First-principles data

NiCo2Sn2 [P-6m2] | DFT-r2SCAN (remark: not the ground state) | magnetic moment per atom: 0.55 Bohr magnetons per atom
GaB$_2$NAs$_2$ [P3m1, trigonal] | PET-OMAD-S (machine-learned potential) | volume: 13.0 Å³/atom
Zn6SeTe5 [P-4m2] | DFT-PBEsol (remark: doubtful) | direction-averaged optical dielectric constant: 8.893 | lattice thermal conductivity (κ$_{xx}$ + κ$_{yy}$ + κ$_{zz}$)/3 at 300 K: 12.78 W/(m K) | κ$_L$ perpendicular to c at 300 K: 13.51 W/(m K) | c-axis κ$_{lat}$ at 300 K: 11.32 W/(m K) | orientation-averaged phonon thermal conductivity at 300 K for isotopically pure material: 13.19 W/(m K) | static refractive index n(0) averaged over directions: 2.982
Cu$_3$BS$_4$ [I$\bar{4}$2m, tetragonal] | DFT (LDA) | E$_{form}$: -0.49 eV atom⁻¹
BeHF [I2$_1$2$_1$2$_1$, orthorhombic], (100) plane strained biaxially by -3% | DFT-r2SCAN | min. optical phonon freq. at Γ (imag. as negative): 137.4 cm⁻¹ | direction-averaged optical dielectric constant: 2.131 | static refractive index n(0) averaged over directions: 1.460
LaTiPt2Zn [I-4m2], +0.75% biaxial strain in the (100) plane | DFT (LDA) | D(E) averaged from about 0.2 eV below to about 0.2 eV above E$_F$: 1.097 states/eV per atom
BaPdH$_6$ [R$\bar{3}$m, rhombohedral] | LDA (VWN) | direction-averaged hole mass m$_h$ (harmonic mean): 0.482 mₑ
Rb$_2$NaIrCl$_6$ [I4/m, tetragonal] | PET-MAD-S 1.6 (machine-learned potential) | min. optical phonon freq. at Γ (imag. as negative): 12.95 cm⁻¹
TiPt$_2$ [Immm, orthorhombic] | r2SCAN+SOC | volume: 15.2 Å³/atom
MoAg [P2$_1$/m, monoclinic] | DFT (LDA) | D(E) averaged from about 0.2 eV below to about 0.2 eV above E$_F$: 0.556 states/eV per atom
TiRhAs [F$\bar{4}$3m, cubic], under uniaxial strain of +1% in the [111] direction | DFT-PBEsol | calculated band gap: 0.78 eV
Mg$_4$SnGeO$_8$ [F$\bar{4}$3m, cubic] | DFT-PBEsol (remark: doubtful) | direction-averaged hole mass m$_h$ (harmonic mean): 0.822 mₑ